PBEsol on HSE06 geometries gives a N–Ge defect pair (N_O–Ge_Al) in alpha-Al2O3 (R-3c) (charge -1, spin 1/2, about C1 symmetry, nucleus: Al with 6 O at 1.82 to 1.99 Å, 3.59 Å from the atom with the most spin) (remark: this charge is never the stable one) a quadrupole coupling eQVzz/h of ²⁷Al of -3.20 MHz and a net spin on the atom (in its Voronoi cell) of 0.003 electrons.

r²SCAN on HSE06 geometries predicts that a Zr–Ti defect pair (Zr_Al–Ti_Al) in w-AlN (charge -1, spin 1/2, about Cs symmetry, nucleus: Al with 4 N at 1.87 to 1.88 Å, 2.83 Å from the atom with the most spin, mean of 2 alike) (remark: the ground state is unsure) has a quadrupole coupling eQVzz/h of ²⁷Al of -3.14 MHz and a net spin on the atom (in its Voronoi cell) of 0.041 electrons.